Simulation summary

Task: estimate the scalar-relativistic PBE0 result for a pair of neutral Ag and Pt atoms in vacuum (zero of energy at infinitely separated atoms, lowest electronic state obtained) (remark: not checked against measurements; lacks spin-orbit coupling, which matters here).
Answer: interaction potential at an internuclear distance of 1.1 Å 178.0 eV, interaction potential at an internuclear distance of 1.2 Å 115.0 eV, interaction potential at an internuclear distance of 1.3 Å 74.01 eV, interaction potential at an internuclear distance of 1.4 Å 47.31 eV, interaction potential at an internuclear distance of 1.5 Å 29.97 eV and interaction potential at an internuclear distance of 1.6 Å 18.61 eV

Q: What does HSE06 on r²SCAN geometries give for an O atom (bonded to 4 In at 2.12 to 2.48 Å) in In₂O₃ in the amorphous phase (melt-quench model no. 1, without defects) (remark: such values missed their lab check; a learned potential made the glass)?
A: The C_Q(¹⁷O) is 2.87 MHz.

Task: estimate the optB88-vdW//rev-vdW-DF2 result for the reaction Al(Me-amd)(CH3)* → Al(CH3)* + Me-amd* on Cu(111) (Me-amd: N,N'-dimethylacetamidinate) (remark: this method puts whole depositions too far uphill).
Answer: energy of reaction with all species adsorbed separately 1.04 eV

Q: What does rev-vdW-DF2 give for an ordered monolayer of the thiol C18H38S (R-SH → RS* + ½ H2, R = octadecyl) on bare Ag(111) (5.56 molecules per nm², 2 per cell) (remark: not checked against measurements)?
A: The WF of the uncoated surface is 4.77 eV.

Q: What does transition-state theory on rev-vdW-DF2//r²SCAN+rVV10 give for butanethiol adsorbed on chlorinated monoclinic HfO₂(1̄11) surface with 2.3 terminal and 6.9 bridging Cl atoms per nm² (surface cell area 1.31 nm², p = 10 Pa) (remark: not checked against measurements; includes the strain of a crowded layer)?
A: The log10(θ) at adsorption-desorption equilibrium for the intact molecule, 250 °C, reactions ignored is -9.0.

Q: What does transition-state theory on HSE06-D3(BJ)//r²SCAN+rVV10 give for Hf(NO3)4 adsorbed on β-Si₃N₄(0001) with 6.0 OH/nm² and 6.0 NH/nm² (surface cell area 1.50 nm², p = 10 Pa) (remark: not checked against measurements; includes a surface proton's move; the slab has a lower form)?
A: The log10(θ) at adsorption-desorption equilibrium for the intact molecule, 250 °C, reactions ignored is -0.3.

Task: estimate the rev-vdW-DF2 result for CH3CCH adsorbed on Co/Si-terminated CoSi2(110).
Answer: minimum bond length from adsorbed-species carbon to surface silicon 1.88 Å, minimum bond length from adsorbed-species carbon to surface cobalt 2.07 Å, r(C–H) within the adsorbate 1.10 Å and max. C-C bond length (adsorbate) 1.52 Å

Q: What does harmonic transition-state theory on RPBE//rev-vdW-DF2 give for the reaction Ta(CH₃)F₄* + H* → TaF₄* + CH₄* on Al-terminated Al₃Ta(110) (remark: a lower minimum lies just before the saddle)?
A: The 200 °C forward rate constant per site at unit coverages, log10(k/s⁻¹) is 9.2, the 300 °C forward rate constant per site at unit coverages, log10(k/s⁻¹) is 9.9 and the 400 °C forward rate constant per site at unit coverages, log10(k/s⁻¹) is 10.3.

Task: estimate the LAK ΔSCF on r²SCAN geometries result for an In atom (neighbours O at 2.06, 2.10, 2.11, 2.14 and 2.17 Å; nearest metal Zn at 3.03 Å; 2.34 Å from the defect) at an O vacancy (charge +2; the missing O was bonded to 4 In; nearest metals In at 2.3 Å, In at 2.3 Å, In at 2.3 Å, In at 2.5 Å and In at 3.3 Å) in amorphous indium zinc oxide with an atomic In:Zn ratio of 1:1 (remark: not checked against measurements; a learned potential made the glass; the structure isn't a minimum in HSE06; includes a lasting rearrangement of the glass; without the cell's charged background, about 0.2 eV higher per unit of positive charge).
Answer: In 3d core-level shift (CLS) from the mean In binding energy in the pristine film -0.26 eV

Q: What does a collision-limit estimate on ωB97M-V//PBE0-D3(BJ) with Lindemann falloff give for the gas-phase reaction Ru(Me-amd)2(CO)2 → Ru(Me-amd)(CO)2 + Me-amd (Me-amd: N,N'-dimethylacetamidinate) (remark: not checked against measurements; unsure, as CCSD(T) disagrees)?
A: The log10(k_max / s⁻¹) at 300 °C in 100 Pa N₂, with k_max an upper bound on the rate constant is -5.5.

Task: estimate the r²SCAN+rVV10 result for a gain peak (mostly the antisymmetric stretch of H bonded to two Si) in the infrared difference spectrum (after less before, reacting groups only, field normal to the surface, 20 cm-1 line width) of the step Cl* + H* → HCl(g) (with both atoms from the first of two neighbouring top atoms that aren't dimerised (SiH-Cl and SiH-H); each site atom also has an outer H) on otherwise H-terminated Si(001)-2×1 (A_cell = 2.4 nm²) (remark: not checked against measurements; this method's intensities are noisy on Si and Ge, and weak ones by twofold or more; the product may have lower forms).
Answer: IR intensity gained per cell (single-line equivalent at equal height) 5.4 km/mol

Task: estimate the harmonic transition-state theory on rev-vdW-DF2 result for SiH₂I_ads → SiHI_ads + H_ads on silicon-terminated TaSi₂(101̄2) (remark: this method missed its lab check on barriers).
Answer: log10 of the forward rate constant in s⁻¹ at 200 °C 11.4, log10 of the forward rate constant in s⁻¹ at 300 °C 11.8, log10 of the forward rate constant in s⁻¹ at 400 °C 12.0 and log10 k_b (s⁻¹ per site, unit coverages) at 300 °C 8.4

Q: What does ωB97M-V//ωB97X-D3(BJ) give for the gas-phase dissociative electron attachment e⁻ + SiHMe3 → SiMe3 + H⁻ (remark: not checked against measurements)?
A: The thermochemical threshold at 0 K is 3.29 eV.

Q: What does HSE06 on r²SCAN geometries give for a Zn atom (neighbours O at 1.88, 1.98, 1.99 and 2.05 Å; nearest metal Zn at 2.83 Å; 4.65 Å from the defect) at an O vacancy (charge +1; the missing O was bonded to 1 Ga and 3 Zn; nearest metals Zn at 1.6 Å, Zn at 1.7 Å, Zn at 2.4 Å, Ga at 3.1 Å and Ga at 3.3 Å) in amorphous gallium zinc oxide with an atomic Ga:Zn ratio of 1:1 (remark: not checked against measurements; a learned potential made the glass; the isotropic part lacks core polarization; this form is never the stable one in HSE06)?
A: The isotropic value of the ⁶⁷Zn hyperfine A tensor is 9.1 MHz, the ⁶⁷Zn HFC tensor principal value of least magnitude is 8.6 MHz, the intermediate-magnitude principal component of the zinc-67 hyperfine interaction is 8.9 MHz and the ⁶⁷Zn hyperfine principal value (largest in magnitude) is 9.9 MHz.

Q: What does r2SCAN meta-GGA give for a Zn atom (bonded to 5 O; to 4 O without the defect; 3.10 Å from the defect) at an O vacancy holding two H (charge +2; as one H on metal and a hydroxyl; the missing O was bonded to 1 In, 1 Ga and 2 Zn; nearest metals Zn at 1.8 Å, Zn at 2.0 Å, Ga at 2.2 Å, In at 2.9 Å and Zn at 3.3 Å) in amorphous In-Ga-Zn-O (In:Ga:Zn = 2:1:2) (remark: such values missed their lab check; a learned potential made the glass)?
A: The nuclear quadrupole coupling constant C_Q of ⁶⁷Zn is 25.3 MHz and the electric field gradient asymmetry parameter is 0.45.

Q: What does scalar-relativistic r²SCAN give for an isolated pair of neutral C and Ne atoms (lowest electronic state found, positive if the Ne end is positive)?
A: The μ at 2.2 Å separation is 0.47 D and the μ at 2.4 Å separation is 0.28 D.